DFT results

[DFT-PBEsol] PtCo5Mn2 [#99]: electronic DOS in a window of about ±0.2 eV centered on the Fermi energy = 1.078 states/eV per atom, near-E_F spin polarization = -21.09 %, largest local spin magnetic moment μ_spin = 3.281 μ_B
[DFT-PBEsol] Mn3CrMo4 [#123], +3% biaxial strain in the (001) plane: electronic DOS in a window of about ±0.2 eV centered on the Fermi energy = 1.275 states/eV per atom, near-E_F spin polarization = 39.34 %, largest local spin magnetic moment μ_spin = 0.902 μ_B, ΔE vs. the undeformed cell = 22.80 meV atom⁻¹, ⟨σ_∥⟩ (tension positive) = 8.725 GPa
[DFT-r2SCAN] MnCaO2 [#123], on the lattice of CaFeO2: electronic DOS in a window of about ±0.2 eV centered on the Fermi energy = 0.183 states/eV per atom, Fermi velocity averaged over the Fermi surface = 5.424 10⁵ m/s, near-E_F spin polarization = 13.41 %, largest local spin magnetic moment μ_spin = 3.507 μ_B
[vdW-DF2] NbCu8 [I4/mmm], on the lattice of NbRh8: electronic DOS in a window of about ±0.2 eV centered on the Fermi energy = 0.742 states/eV per atom